DFT results

NiSi2P3 [Imm2, #44], +3% uniaxial deformation along [100]
functional: GGA-PBEsol
remark: doubtful
E_strain: 5.992 meV atom⁻¹

orthorhombic tridymite (silicon(IV) oxide) [C2221, #20], +1.6% uniaxial deformation along [100]
functional: PET-OMAD-S+D3(BJ) (machine-learned potential)
E_strain: 0.570 meV atom⁻¹
σ (uniaxial, tension positive): 0.799 GPa

gallium monoarsenide (GaAs), +2.25% shear deformation between [110] and [001]
functional: vdW-DF3-opt1
E_strain: 1.982 meV atom⁻¹
shear component of the stress tensor: 1.250 GPa

indium monoantimonide (InSb), -1.2% uniaxial deformation along [001]
functional: WC
E_strain: 0.512 meV atom⁻¹
σ (uniaxial, tension positive): -0.383 GPa

CsKLi2ZrSe4 [P2, #3], -3% uniaxial deformation along [100]
functional: r²SCAN
E_strain: 2.729 meV atom⁻¹
σ (uniaxial, tension positive): -0.951 GPa

YWN3 [Pm, #6], biaxial ε∥ = +1.2%, (001) plane
functional: r²SCAN
E_strain: 2.909 meV atom⁻¹
mean biaxial stress (tension positive): 2.725 GPa

ZrSnO4 [I-4m2, #119], biaxial ε∥ = +0.8%, (001) plane
functional: GGA-PBEsol
E_strain: 1.198 meV atom⁻¹
mean biaxial stress (tension positive): 1.874 GPa

digallium trisulfide (Ga2S3) [Imm2, #44], biaxial ε∥ = -0.5%, (001) plane
functional: LDA
E_strain: 0.395 meV atom⁻¹
mean biaxial stress (tension positive): -0.432 GPa

Mg5Se2Te3 [I-4m2], +1.6% uniaxial strain along [001], other dimensions held
functional: r²SCAN
E_strain: 1.218 meV atom⁻¹
σ (uniaxial, tension positive): 0.794 GPa

ZnGeO3 [Amm2], +0.8% uniaxial strain along [010]
functional: PET-OMat-S+D3(BJ) (machine-learned potential)
E_strain: 0.564 meV atom⁻¹
σ (uniaxial, tension positive): 1.534 GPa

RbMgAgTe2 [I-4m2, #119], -1% uniaxial deformation along [001]
functional: r²SCAN
E_strain: 0.312 meV atom⁻¹
σ (uniaxial, tension positive): -0.314 GPa

Li2SnO3 [Cmmm], +2.4% uniaxial strain along [100], other dimensions held
functional: LDA
E_strain: 5.051 meV atom⁻¹
σ (uniaxial, tension positive): 6.230 GPa

AgCd2InS4 [I-42m], -4.5% biaxial strain in the (001) plane
functional: GGA-PBEsol
E_strain: 15.90 meV atom⁻¹
mean biaxial stress (tension positive): -2.392 GPa

β-gallium sesquioxide, (100) biaxial strain, ε∥ = +2.4%, ε⊥ = 0
functional: r²SCAN
E_strain: 15.25 meV atom⁻¹
mean biaxial stress (tension positive): 9.182 GPa

PbSnTeSe [P21/m, #11], +1.2% shear deformation between [100] and [010]
functional: GGA-PBEsol
E_strain: 0.395 meV atom⁻¹
shear component of the stress tensor: 0.355 GPa

TaInS2 [P-6m2], +2.4% uniaxial strain along [0001], other dimensions held
functional: TPSS
remark: doubtful
E_strain: 4.600 meV atom⁻¹